Q: What does HSE06 give for MgIn8 in I4/mmm (remark: doubtful)?
A: The near-Fermi-level density of states (DOS, window half-width ≈ 0.2 eV) is 0.357 states/eV per atom.